Calculated properties

- slab model of the monoclinic ZrO2 (001) surface (P21/c, free-standing, 6 cation layers), 2×1 cell, bare, doped with 1 Zn for Zr and 1 O vacancy per 54 Å² cell, dopants in the second cation layer: one-shot HSE06 on r2SCAN+rVV10 orbitals and geometries (remark: not checked against measurements) solution energy (taking up wurtzite ZnO and giving off monoclinic ZrO2) 0.956 eV per Zn
- free-standing Hf0.5Zr0.5O2 slab (parent phase: polar orthorhombic Pca21, orientation: (001), cation layers: 6), polar axis c, Hf and Zr in alternate planes, 1×2 cell, with 2 × (OH⁻ added on the positive face and H⁺ added on the negative face), doped with 1 Zn for Hf and 1 O vacancy per 53 Å² cell, dopants in the middle layers: one-shot HSE06 on r2SCAN+rVV10 orbitals and geometries (remark: not checked against measurements; the doped film is only metastable; includes a rearrangement of a face) solution energy (taking up wurtzite ZnO and giving off monoclinic HfO2) 0.985 eV per Zn